DFT results

r²SCAN with HSE06 band edges gives a selenium vacancy in Ag2Se4SiZn (I-4, #82) a zero phonon line (electron capture at charge +2) of 1.07 eV, a relaxation energy (electron capture at charge +2) of 0.49 eV, a mean phonon energy (electron capture at charge +2) of 24 meV, a lower bound on the Huang Rhys factor (electron capture at charge +2) of 20.1, a classical barrier to nonradiative capture (electron capture at charge +2) of 0.17 eV and an emission peak if radiative (electron capture at charge +2) of 0.58 eV.

DFT (r2SCAN) gives the AuCr4InS8(111) surface (F-43m, #216) (a half layer of Cr termination above Au and, on the other side, a half layer of Cr termination above In) a mean surface energy of 0.87 J/m² and a mean tensile surface stress averaged over directions of -0.6 N/m.

DFT (r2SCAN) predicts that a silicon-for-aluminum substitution paired with a tellurium-for-arsenic substitution in cubic AlAs has a metastable transition level above valence band (+2/+1) of 1.27 eV and a metastable transition level above valence band (+1/0) of 0.89 eV.

hybrid DFT (HSE06) gives a sulfur vacancy in Ag3NbS4 (P-43m, #215) a transition level above valence band (0/-1) of 2.46 eV and a transition level below conduction band (0/-1) of 0.10 eV.

r²SCAN+rVV10 gives the (001) surface of Cu2ZnSnTe2Se2 (C2) (ending in Cu over Se) a work function of 5.23 eV.

DFT (r2SCAN) gives a hole trapped by its own lattice distortion in H6NaRuY (F-43m, #216) a trapping energy of 0.61 eV, a level above valence band of 1.62 eV, a distortion energy of 1.01 eV and a hopping barrier of 0.16 eV.

DFT (r2SCAN) gives a substitutional indium dopant paired with a substitutional nitrogen dopant in Ge-I a binding energy (positive if they attract) (In_Ge(-1) + N_Ge(+1) → In_Ge–N_Ge(0)) of 1.29 eV.

r²SCAN+rVV10 predicts that the wurtzite CdSe(10-10) surface (P6_3mc, #186) (CdSe termination above CdSe) has an outer atoms move out from slab middle (Cd) of -0.64 Å and an outer atoms move out from slab middle (Se) of 0.22 Å.